{"compound": "CoB2O4", "space_group": "No. 15", "system": "↑↑ spin arrangement", "method": "N12", "highest spin magnetic moment among all atomic sites [Bohr magnetons]": 2.525}
{"compound": "Pb4MnSe2Te3", "space_group": "No. 107", "system": "+2.4% biaxial strain parallel to (001), zero out-of-plane strain", "method": "DFT (PBEsol)", "remark": "not the ground state", "highest spin magnetic moment among all atomic sites [Bohr magnetons]": 4.393, "strain energy [meV per atom]": 12.26, "⟨σ∥⟩ (tension positive) [GPa]": 2.597}
{"compound": "Co4CuIn", "space_group": "No. 216", "system": "noncollinear tetrahedral spin configuration", "method": "DFT (PBEsol)", "highest spin magnetic moment among all atomic sites [Bohr magnetons]": 0.696, "relative energy vs. the run started with all spins parallel [meV per Co atom]": 102.6}
{"compound": "RbFeGaF6", "space_group": "No. 149", "method": "hybrid DFT (HSE06)", "highest spin magnetic moment among all atomic sites [Bohr magnetons]": 3.643}
{"compound": "CaCoF5", "space_group": "No. 12", "method": "DFT-LDA", "highest spin magnetic moment among all atomic sites [Bohr magnetons]": 2.998}
{"compound": "CoPtBr6", "space_group": "No. 12", "system": "magnetic moments reversed on every other (001) plane", "method": "rVV10", "highest spin magnetic moment among all atomic sites [Bohr magnetons]": 2.420, "relative energy (reference: run with ferromagnetic initial moments) [meV per Co atom]": -6.90}
{"compound": "LiMnAu2", "space_group": "No. 225", "system": "two-up, two-down spin sequence", "method": "DFT (PBEsol)", "highest spin magnetic moment among all atomic sites [Bohr magnetons]": 3.851, "density of states N(E) averaged over approximately EF ± 0.4 eV [states/eV per atom]": 0.446}
{"compound": "NpH3", "space_group": "No. 164", "system": "+3.6% biaxial strain parallel to (0001), zero out-of-plane strain", "method": "DFT (r2SCAN)", "remark": "doubtful: the result may have an error that comes from the set-up or the analysis", "highest spin magnetic moment among all atomic sites [Bohr magnetons]": 3.068}